Calculated properties

| Crystal | Symmetry | System | Theory | Result |
|---|---|---|---|---|
| tetragonal NbRhIr₂(111) surface | P4/mmm | outermost layer NbRhIr₂, subsurface NbRhIr₂ | r2SCAN meta-GGA | shift of the outer Nb atoms toward the vacuum, relative to the slab midplane -0.09 Å; shift of the outer Rh atoms toward the vacuum, relative to the slab midplane -0.06 Å; shift of the outer Ir atoms toward the vacuum, relative to the slab midplane -0.06 Å |
| hexagonal silicon(IV) oxide (SiO₂) | P6₃22 | (101̄0) facet, outermost layer a half-occupied layer of O, subsurface Si₂O | r2SCAN meta-GGA | shift of the outer O atoms toward the vacuum, relative to the slab midplane -0.94 Å |
| pyrite-type MnTe2 | Pa-3 | (210) surface, ending in half a plane of Mn over Te | r2SCAN+rVV10 | shift of the outer Mn atoms toward the vacuum, relative to the slab midplane -1.83 Å |
| tetragonal Ni₃Pt₄Sn(001) surface | I4/mmm | outermost layer a half-occupied layer of NiSn, subsurface 2 Pt | r2SCAN meta-GGA | shift of the outer Sn atoms toward the vacuum, relative to the slab midplane -0.07 Å; shift of the outer Ni atoms toward the vacuum, relative to the slab midplane -0.40 Å |
| ScSn3 | Cmcm | (110) surface, ending in Sc over Sn | r2SCAN meta-GGA | shift of the outer Sc atoms toward the vacuum, relative to the slab midplane -0.42 Å |
| E-phase TiNiSi(001) surface | - | outermost layer Ti, subsurface Si | r2SCAN meta-GGA | shift of the outer Ti atoms toward the vacuum, relative to the slab midplane -0.14 Å |
| Sr2AgAuO4 | C2/m | (201) surface, ending in O over Sr2AgAuO2 | r2SCAN meta-GGA | shift of the outer O atoms toward the vacuum, relative to the slab midplane -1.05 Å |
| C40 tantalum digermanide(112̄1) surface | - | outermost layer TaGe₂, subsurface TaGe₂ and TaGe₂ | r2SCAN meta-GGA | shift of the outer Ge atoms toward the vacuum, relative to the slab midplane 0.01 Å; shift of the outer Ta atoms toward the vacuum, relative to the slab midplane -0.32 Å |